HSE06 run on Al1 Mg5 Pd1 in P4/mmm finished: average DOS within approximately ±0.2 eV of the Fermi level = 0.279 states/eV per atom
PBEsol on HSE06 bands + SOC run on ordered Sc0.5Al0.5N in R-3m, at 4 GPa finished: isotropic average of the electron mobility at room temperature = 572.9 cm² V⁻¹ s⁻¹, in-plane (basal) electron mobility at room temperature = 556.4 cm² V⁻¹ s⁻¹, electron mobility parallel to c at room temperature = 606.1 cm² V⁻¹ s⁻¹, hole mobility μ_h at room temperature (averaged over directions) = 380.9 cm² V⁻¹ s⁻¹, hole mobility perpendicular to the c axis at room temperature = 216.9 cm² V⁻¹ s⁻¹, hole drift mobility μ_p (∥ c, T = 300 K) = 709.0 cm² V⁻¹ s⁻¹